When interstitial Y in YSi (Cmcm) is calculated with RPBE + transition-state theory with r2SCAN vibrations (remark: the same calculation in r2SCAN missed its lab check on diffusion in compounds), the log10(D_defect,c / cm² s⁻¹) at 300 °C is -11.3. When substitutional Al on the La sublattice paired with a single La vacancy in Al₂La (Fd-3m) is calculated with PBEsol + transition-state theory with r2SCAN vibrations (remark: the same calculation in r2SCAN missed its lab check on diffusion in compounds), the log10 Dd (Dd in cm²/s, diffusivity of the defect itself, T = 300 °C) is -13.3. We ran r2SCAN + transition-state theory with r2SCAN vibrations on the Al adatom on Al-terminated D513 Ni2Al3(0001) (ideal cut, lowest-energy termination) (remark: this method missed its lab check on pure metals' adatoms; uses lower magnetic states in which it wasn't relaxed; this ideal face wouldn't be stable in equilibrium) and found that its log10[D_defect (cm²/s)] at T = 300 °C is -8.0. When the Ta vacancy on Si-terminated CuAl2-type Ta2Si(211) (top atoms shifted to the lowest form found in the cut's own cell) is calculated with RPBE + transition-state theory with r2SCAN vibrations (remark: the same calculation in r2SCAN missed its lab check on pure metals' adatoms; a lower path may exist; a lower form of the defect may exist; uses lower magnetic states in which it wasn't relaxed; this form of the face wouldn't be stable in equilibrium), the log10 of the single-defect diffusivity in the [-111] direction in cm² s⁻¹ at 300 °C is -37.0, the log₁₀ δD (surface mass transport, cm³/s, 100 °C, along [-111], stoichiometric) is -81.7, the log₁₀ δD (surface mass transport, cm³/s, 300 °C, along [-111], stoichiometric) is -56.6 and the log₁₀ δD (surface mass transport, cm³/s, 400 °C, along [-111], stoichiometric) is -49.7. When copper–aluminum divacancy in Cu₂Al₃ (P-3m1) is calculated with PBEsol + transition-state theory with r2SCAN vibrations (remark: the same calculation in r2SCAN missed its lab check on diffusion in compounds; its lowest form is 2 × Cu vacancy plus Cu on Al's site; a lower path may exist), the log10(D_defect,c / cm² s⁻¹) at 300 °C is -12.0. We ran RPBE + transition-state theory with r2SCAN vibrations on the Rh adatom on Rh/Si-terminated MnP-type RhSi(010) (ideal cut) (remark: the same calculation in r2SCAN missed its lab check on pure metals' adatoms) and found that its log10 of the single-defect diffusivity in the [100] direction in cm² s⁻¹ at 300 °C is -10.6, its log₁₀ δD (surface mass transport, cm³/s, 100 °C, along [100], stoichiometric) is -27.3, its log₁₀ δD (surface mass transport, cm³/s, 300 °C, along [100], stoichiometric) is -21.4 and its log₁₀ δD (surface mass transport, cm³/s, 400 °C, along [100], stoichiometric) is -19.7. We ran PBEsol + transition-state theory with r2SCAN vibrations on the Zr adatom on Si/Zr-terminated CrB-type ZrSi(001) (ideal cut) (remark: the same calculation in r2SCAN missed its lab check on pure metals' adatoms; its lowest form is Zr on Si's site plus Si adatom; this ideal face wouldn't be stable in equilibrium) and found that its log10 of the single-defect diffusivity transverse to [100] in cm² s⁻¹ at 300 °C is -21.7, its log10 of the surface mass-transport diffusivity δD (cm³/s) at 100 °C across [100], stoichiometric crystal is -61.3, its log10 of the surface mass-transport diffusivity δD (cm³/s) at 300 °C across [100], stoichiometric crystal is -42.5 and its log10 of the surface mass-transport diffusivity δD (cm³/s) at 400 °C across [100], stoichiometric crystal is -37.2. We ran RPBE + transition-state theory with r2SCAN vibrations on the Sc adatom on Al-terminated L12 Al3Sc(210) (ideal cut, lowest-energy termination) (remark: the same calculation in r2SCAN missed its lab check on pure metals' adatoms; uses lower magnetic states in which it wasn't relaxed; this ideal face wouldn't be stable in equilibrium) and found that its log10 of the single-defect diffusivity in the [001] direction in cm² s⁻¹ at 300 °C is -8.4.